Calculated properties

A-type La2O3, zirconium–vacancy complex (Zr_La–V_O), charge-state-specific ground-state geometry by DD-r²SCAN (remark: the supercell may bias an open shell's anisotropy; not checked against measurements) → formation energy shift per percent of tensile biaxial (001) strain, q = +2, at EF = EV 241 meV/%, minimum ∂E_form/∂ε over orientations, uniaxial tension along [100] with lateral relaxation, charge state +2, Fermi level at Ev 46 meV/%, max ∂E_form/∂ε for [100] uniaxial stress, tension positive, maximum taken over orientations, charge state q = +2, εF = VBM 48 meV/%
CH3* on acac-precovered Al3Sc(111) (mixed Al–Sc termination, 2.5 acac ligands/nm²), 2.03 nm² cell, acac: acetylacetonate by optB88-vdW//rev-vdW-DF2 (remark: the same calculation in rev-vdW-DF2 missed its lab check on clean surfaces) → E_ads (negative if bound) -1.98 eV
NbC (#225), V_Nb–B complex, nearest neighbors of B: 3 C by PBEsol on rescaled r²SCAN geometries (remark: not checked against measurements) → ZPE-uncorrected E_bind(B_i–vacancy) with attraction taken as positive 3.44 eV, zero-point-corrected vacancy binding energy E_bind of interstitial B (ZPE from r2SCAN, positive when binding is favorable) 3.45 eV
aqueous conversion of [Sn(C2O4)2(H2O)2] (octahedral, singlet, ligand bound by 4 carboxyl O) to [Sn(C2HO4)(C2O4)(OH)(H2O)2] (octahedral, singlet, ligand bound by 3 carboxyl O, protonated at carboxyl O), balanced by liquid water; ligand, in any protonation state: oxalate by ωB97M-V/SMD//B3LYP-D4 with 12 explicit outer waters and a learned potential's vibrations (remark: not checked against measurements; unsure by about 10 kJ/mol) → ΔG° at 25 °C 15.0 kJ/mol
Si(111):H with one H per top Si, etch step Br2(g) → Br (on a further H) + Br (on a further Si), with the surface's Si-Si and Si-H parted, which frees HBr, with the surface's Si-H formed (the first reaction of Br2 near the Si-Si back bond of (*Si)2SiBr2; once the site has reacted with 1 HBr), 1.15 nm² supercell by rev-vdW-DF2//r²SCAN+rVV10 (remark: r2SCAN+rVV10 missed its lab check on barriers; another bond may react more easily) → activation energy from the adsorbed state 0.72 eV, TS energy relative to separated reactants 0.30 eV, reverse activation energy 0.40 eV, Ea,overall (largest rise from any state to a later one) 0.72 eV
Al diffusion along the Rh(111)/N-terminated TiN(111) coincidence interface, 16:13 surface unit cells, twist angle 13.9°, in-plane strain in TiN of -0.4% and -0.4% by PBEsol (remark: the same calculation in r2SCAN missed its lab check; an idealized interface) → total activation energy for diffusion along [-101] 2.24 eV, total activation energy for diffusion along [1-21] 2.24 eV, activation energy in the easiest direction minus the bulk value -1.57 eV, lowest grain-boundary diffusion activation energy relative to bulk, including the segregation energy -1.77 eV
bare rhodium (111) substrate, band of the in-plane vibration of H bonded to three Rh (the lower in wavenumber of 2 such; one mode per cell) at the reacting site before the step OMe* + H* → MeOH (earlier: MeOH dissociates at a bond to H), 1.0 nm² surface cell by r²SCAN+rVV10 (remark: not checked against measurements) → surface-normal component of the infrared intensity per cell 0.1 km/mol
bare Ir(111), ordered monolayer of the phosphonic acid C18H39O3P (R-PO(OH)2 → RPO3H* + ½ H2, R = octadecyl) by r²SCAN+rVV10 on rev-vdW-DF2 geometries (remark: this kind of calculation missed its lab check; at one density or more, a proton has passed between the heads, so the equation gives their average form) → grafting density giving the lowest per-molecule energy (of 3.93, 4.49 and 5.24) 3.93 molecules/nm²
monoclinic HfO2 (#14), titanium–nitrogen complex (Ti_Hf–N_i), total magnetic moment 0 μB for q = +1 and 1 μB for q = 0, metastable configuration at q = 0 by HSE06 (remark: one charge is never the lowest (negative U); the host also self-traps holes; such values missed their lab check) → emission bandwidth at 0 K for hole capture by a center of charge 0 0.54 eV
NiAl (#221), niobium atoms randomly occupying aluminum lattice sites, defect concentration 11.8 per 100 sites overall, 24% on the Al sublattice, FM starting configuration, frozen lattice, orientationally averaged, 1/ρ = 1/ρ_↑ + 1/ρ_↓ by PBEsol + Kubo-Greenwood (remark: spin mixing could raise it) → ρ0 114 μΩ·cm, ratio of residual resistivity ρ0 to defect content 9.7 μΩ cm per % of sites
clean Au(100) surface after uptake of 5.9 I atoms/nm², 1.34 nm² supercell by r²SCAN+rVV10 (remark: from a provisional projection) → mean ICOHP in the starting surface of the gold–gold back bonds that remain intact, surface Au subsequently bonded to 1 added I -0.71 eV, post-modification mean ICOHP of surviving Au-Au back bonds at surface Au bonded to 1 added I -0.67 eV
zinc-blende ZnSe (#216), indium–nitrogen complex (In_Zn–N_Se), charge 0, C3v symmetry, local vibrational mode: the 2nd highest of 2, 2-fold degenerate by PBEsol at r²SCAN's lattice → harmonic vibrational frequency (64-site supercell, single k-point) 507 cm⁻¹
Si on Al's site near the interface of Al2O3 on Si(001), 7.1 Å into the amorphous Al2O3 from interface 2, the lower (001) face of Si against Al2O3, at a site bonded to 5 O, Fermi level at the VBM of Si, against Si and fcc Al by HISS (remark: one site in one model; includes a wider rearrangement of the stack; not converged with the cell's size; a hybrid's energy for a metal is a doubtful reference; not checked against measurements) → formation energy of the defect with charge q = +1 0.60 eV
AlAs (F-43m) with Mg on 6.25% of the Al sites (1.4×10²¹ cm⁻³), periodic array of neutral dopants, at the undoped r2SCAN lattice, no spin-orbit coupling by TASK on r²SCAN geometries (remark: the same calculation in HSE06 missed its lab check) → optical hole mass with EF shifted rigidly in the undoped host bands to give the same hole count 0.575 mₑ, unscreened plasmon energy of the undoped host at matched hole density in the rigid-band approximation (RBA) 1.81 eV
gas-phase dissociative ionization e⁻ + Mg(NMe2)(OH) → Mg(OH) + NMe2⁺ (rearranged) + 2 e⁻ by PBE0-D3(BJ)//ωB97X-D3(BJ) (remark: not checked against measurements) → thermochemical threshold Eth(0 K) 8.52 eV
a-In-Ga-O (cation ratio In:Ga = 1:5), Ga atom (bonded to 5 O at 1.84 to 2.09 Å), pristine, quenched model 4 by LAK on r²SCAN geometries (remark: such values missed their lab check; a learned potential made the glass) → ⁷¹Ga quadrupolar coupling constant C_Q 12.4 MHz